Calculated properties

amorphous SiO2 with 4.1 OH per nm², (cyclopentadienyl)tris(dimethylamido)hafnium adsorbed on a full inhibitor layer of (dimethylamino)dimethyl(octyl)silane (bound by SiMe2(nOct)(NMe2) + H* → SiC10H23* + C2H7N; 2.8 per nm²), 1.45 nm² cell by optB88-vdW//r2SCAN+rVV10 (remark: not checked against measurements; one patch of a glass that a learned potential made; the slab has a lower form) => molecular ΔE_ads (negative for binding) -1.44 eV